Simulation summary

| formula | space group | case | method | remark | log10 of the vacancies per host atom needed to trap half of the Ar (100 °C) | log10 of the vacancies per host atom needed to trap half of the Ar (400 °C) | log10 of the vacancies per host atom needed to trap half of the Ar (800 °C) |
|---|---|---|---|---|---|---|---|
| cubic Pd | Fm-3m | Ar–vacancy complex | r2SCAN+rVV10 on rescaled r2SCAN geometries | not checked against measurements; run without spin, though r2SCAN would give the crystal moments; the small cell strains the interstitial, raising its energy | -70.4 | -38.4 | -23.6 |